Computed values

## hafnium tantalum carbide HfTa3C2 (P-3m1, No. 164)
DFT (PBEsol) results
K0: 229 GPa

## Co-Pt-Ni compound Co2Pt5Ni5 (C2/m, No. 12), neutral N in an interstitial position, 36-atom supercell, elemental reference states
HSE06 hybrid DFT results
remark: doubtful: it includes the strain energy of another functional's geometry
formation energy E_f: 1.65 eV

## Ru-Co-Cu compound Ru2Co5Cu5 (P3m1, No. 156), Co-site Au (site 5 of 5), x_Au = 20%
rVV10 results
DOS near EF (about ±0.4 eV): 0.891 states/eV per atom
near-EF spin polarization: -21.10 %
total magnetic moment per cell: 5.41 Bohr magnetons
maximum site-projected spin moment: 1.632 Bohr magnetons

## manganese iron aluminum boride MnFeAlB2 (C2/m, No. 12)
DFT (PBEsol) results
average distance from Mn to its 6 nearest neighbors: 2.119 Å
average distance from Fe to its 6 nearest neighbors: 2.140 Å

## magnesium gallium tin oxide Mg3Ga2SnO8 (Cm, No. 8), neutral native Sn interstitial, 28-atom supercell, elemental reference states
mBEEF results
remark: doubtful: it includes the strain energy of another functional's geometry
formation energy E_f: 7.80 eV

## KRuTeO6 (P312, No. 149)
r2SCAN meta-GGA results
remark: not the ground state
formation energy from the elements: -1.28 eV atom⁻¹

## strontium magnesium rhodium oxide Sr2MgRhO6 (I4/m, No. 87), (100) surface, 5.5 Å thick
DFT (PBEsol) results
remark: not the ground state
surface formation energy: 1.23 J/m2

## rubidium gold oxide Rb4Au2O (C2/m, No. 12), (010) surface, 8.7 Å thick
r2SCAN+D3(BJ) results
ionization potential (IP): 2.57 eV